## AlCu2Ir (space group R3m), using the AgCu2Al cell parameters
optB88-vdW results
DOS near EF (about ±0.2 eV): 0.517 states/eV per atom

## hcp Cu (space group P63/mmc)
PBEsol results
DOS near EF (about ±0.2 eV): 0.322 states/eV per atom
avg. Fermi velocity vF: 9.676 10⁵ m/s

## AlRuTaTi (space group Pmmm)
RPBE results
remark: doubtful: it relaxed to a cell whose proportions differ from the given one's by over 8%
DOS near EF (about ±0.2 eV): 0.866 states/eV per atom
avg. Fermi velocity vF: 3.526 10⁵ m/s

## A15 IrMo3
vdW-DF-C09 results
DOS near EF (about ±0.2 eV): 1.169 states/eV per atom